* (101) face of alpha-cristobalite SiO2 carrying 4.9 hydroxyls per square nanometre as single silanols, C atom (bonded to 2 H, N and C) of intact adsorbed AlH3(NEtMe2), 0.61 nm⁻² coverage: r2SCAN ΔSCF on r2SCAN+rVV10 geometries (remark: its lab check passed, but had no case like this) C 1s binding energy (referenced to the vacuum level of the adsorbate-free surface, calibrated to one measured line) 291.64 eV